Simulation summary

Within ωB97M-V on a saddle from the learned potential OrbMol-v2, the gas-phase oxidative-addition pathway from MoBr4 + CH4 to MoH(CH3)Br4 (remark: not checked against measurements; DFT didn't confirm this saddle) is found to have a transition-state electronic energy relative to the separated reactants (triplet path) of 344.3 kJ/mol.
Within HSE06 on r2SCAN geometries, an O atom (bonded to 3 In and 1 Ga; 3.68 Å from the defect) at interstitial H (charge +1; as a hydroxyl; nearest metals In at 2.5 Å, In at 2.7 Å, In at 2.9 Å, In at 3.2 Å and In at 3.3 Å) in amorphous In-Ga oxide (In:Ga = 3:1) (remark: such values missed their lab check; a learned potential made the glass) is found to have a quadrupole coupling C_Q of ¹⁷O of -1.91 MHz.
Within PBEsol on r2SCAN+rVV10 geometries, a (10-10) slab in vacuum with 6 cation layers cleaved from bulk wurtzite AlN (space group P6_3mc) (3×2 cell, bare, 1 Y_Al per 92 Å² cell, dopants in the second cation layer) (remark: the same calculation in r2SCAN+rVV10 missed its lab check) is found to have a segregation energy from the film's middle (negative if favorable) of -0.329 eV per Y.
Within r2SCAN meta-GGA, a Zn atom (bonded to 5 O; 3.76 Å from the defect) at an O vacancy (charge +2; the missing O was bonded to 2 In, 1 Ga and 1 Zn; nearest metals In at 2.3 Å, In at 2.6 Å, Zn at 2.7 Å, Ga at 2.7 Å and In at 3.4 Å) in a-InGaZnO (In:Ga:Zn = 2:3:1) (remark: not checked against measurements; a learned potential made the glass; without the cell's charged background, about 0.2 eV higher per unit of positive charge; with the core hole its sign may differ) is found to have an initial-state Zn 1s binding-energy shift (relative to its element's mean in the defect-free film) of 0.29 eV and an initial-state Zn 1s binding-energy shift (relative to the same atom without the defect) of 0.22 eV.
A Hf atom (bonded to 4 Cl, and to N and O of the surface) of intact adsorbed HfCl4 on α-cristobalite SiO2(101) with a surface NH2 density of 4.9 nm⁻² (at a coverage of 0.61/nm²) was studied in r2SCAN+rVV10 (remark: one of several forms of this termination; the surface is metastable, as it has a lower form), where its shortest bond length Hf-Cl equals 2.32 Å, its longest bond length Hf-Cl equals 2.40 Å, its bond length Hf-N (to the surface) equals 2.34 Å, its bond length Hf-O (to the surface) equals 2.58 Å and its height above the adsorbate-free surface's top heavy atom equals 1.2 Å.
Within HSE06 hybrid DFT, a vacant O site near the interface of the HfO2/SiO2 stack on the (001) face of Si (a-HfO2, 0.1 Å from interface 3 = 2nd SiO2/HfO2 interface, 2×Hf, 1×Si bonded) (remark: one site in one model; a lower structure may be missing; this method missed its lab check) is found to have a transition level above valence band of Si (+2/0) of 0.07 eV, a transition level below conduction band of Si (+2/0) of 1.06 eV, a transition level above valence band of amorphous HfO2 (+2/0) of 3.29 eV, a transition level below conduction band of amorphous HfO2 (+2/0) of 2.27 eV, a transition level above valence band of amorphous SiO2 (+2/0) of 3.93 eV and a transition level below conduction band of amorphous SiO2 (+2/0) of 3.55 eV.
Within r2SCAN+rVV10, a surface Ru atom (bonded to 9 Ru, and to P of the adsorbate; 0.1 Å above the adsorbate-free surface's top heavy atom) beside intact adsorbed PCl3 on bare Ru(0001) (coverage 0.99 per nm²) (remark: at best metastable, as a reacted form is lower) is found to have a shortest bond length Ru-Ru of 2.67 Å, a longest bond length Ru-Ru of 2.77 Å and a bond length Ru-P (to the adsorbate) of 2.13 Å.
A Si atom (in SiH3; bonded to 3 H, and to 2 La of the surface) of reacted Si2H6 (split into SiH3 (on O) and SiH3 (on La)) on clean h-La2O3(0001) surface (at a coverage of 0.83/nm²) was studied in r2SCAN ΔSCF on r2SCAN+rVV10 geometries (remark: its lab check passed, but had no case like this; other products may be lower; a little less sure, as it converged slowly), where its core-level Si 2p3/2 binding energy (from the vacuum level of the adsorbate-free surface, calibrated to one measured line) equals 103.72 eV.
Within HSE06 on r2SCAN+rVV10 geometries, wurtzite AlN with Hf on 2.08% of the cation sites and C on 2.08% of the anion sites (stress-free, one quasi-random Al47HfCN47 cell) (remark: this method missed its lab check) is found to have a calculated band gap (counting any defect levels) of 5.10 eV.
Within ωB97M-V on a saddle from the learned potential OrbMol-v2, the gas-phase reaction Mo(N(CH3)2)4 + cyclo[NHSiH2NHSiH2] → Mo(NHSiH2NHSiH2N(CH3)2)(N(CH3)2)3 (second reactant: a molecular model of a silazane ring of two Si; surface modeled: silicon nitride) (remark: not checked against measurements; DFT didn't confirm this saddle; a structure keeps a stray imaginary mode) is found to have a transition-state electronic energy relative to the separated reactants (singlet path, step 2 of 2) of -55.7 kJ/mol.
A surface Co atom (bonded to 7 Si, and to Ta of the adsorbate; 0.4 Å below the adsorbate-free surface's top heavy atom) beside intact adsorbed TaF5 on clean CoSi2(111) surface with Si–Co–Si trilayer termination (at a coverage of 0.91/nm²) was studied in r2SCAN+rVV10 (remark: partly dissociated, with a bond stretched by over 18%), where its shortest bond length Co-Si equals 2.26 Å, its longest bond length Co-Si equals 2.47 Å and its bond length Co-Ta (to the adsorbate) equals 2.48 Å.
the gas-phase dissociative ionization e⁻ + GaCl2(SMe) → GaCl2 + SMe⁺ (rearranged) + 2 e⁻ was studied in r2SCAN-D4//ωB97X-D3(BJ) (remark: not checked against measurements), where its thermochemical threshold energy at 0 K equals 11.14 eV.
Within DD-PBE0 on HSE06 geometries, the Ca–vacancy complex (CaGa–VO) in β-Ga2O3 (charge +3, spin 1, on the Ga site with 4 O at a mean 1.84 Å and the O site with 3 Ga at a mean 1.91 Å, about C1 symmetry, nucleus: Ga with 4 O at 1.83 to 1.85 Å, 3.32 Å from the atom with the most spin) (remark: the isotropic part lacks core polarization) is found to have an isotropic ⁶⁹Ga hyperfine coupling a of -14.3 MHz and an axial ⁶⁹Ga hyperfine coupling b (A∥ = a + 2b) of 0.37 MHz.
Re migration by the vacancy mechanism in ScAl (space group Pm-3m) (on Al's site, paired with a vacancy of Al, rich limits set by the pure elements or spontaneous vacancies, ignoring other compounds) was studied in optB86b-vdW on r2SCAN geometries (remark: the same calculation in r2SCAN missed its lab check; diffusion in real samples may be far faster), where its activation energy of diffusion with equilibrium vacancies (Sc-rich) equals 3.43 eV and its activation energy of diffusion with equilibrium vacancies (Al-rich) equals 4.38 eV.
outward diffusion of F at the Si/Ti-terminated C54-TiSi2(131) surface (axes a < b < c, the most weakly bound atom of an adsorbed layer of 5.4 F atoms/nm² (4 per cell), with the others left on the surface, from its most stable site up to 2.15 Å deep to that on the surface) was studied in RPBE + harmonic transition-state theory on rescaled rev-vdW-DF2 geometries and vibrations (remark: not checked against measurements; the saddle leads to a state with a displaced host atom), where its log10 of the rate constant in s⁻¹ (200 °C) equals 12.2, its log10 of the rate constant in s⁻¹ (300 °C) equals 12.3 and its log10 of the rate constant in s⁻¹ (400 °C) equals 12.4.
Within r2SCAN+rVV10, tetragonal (P42/nmc) Hf0.5Zr0.5O2 with Y on 6.25% of the cation sites and H on 3.12% of the anion sites (stress-free, one quasi-random Hf15Zr15Y2O62H2 cell) (remark: this method missed its lab check; functionals disagree widely) is found to have a mean static permittivity (at fixed strain) of 55.5, a lowest principal static permittivity (at fixed strain) of 19.6, a middle principal static permittivity (at fixed strain) of 62.6 and a highest principal static permittivity (at fixed strain) of 84.4.